Computed values

1. PbCd4S3Se2 [I4mm]: r2SCAN-L electronic density of states near the Fermi level (within about 0.2 eV) 0.071 states/eV per atom
2. SnPb4Se5 [R-3m, #166], external pressure of 4.5 GPa: hybrid DFT (HSE06) volumetric strain -7.236 %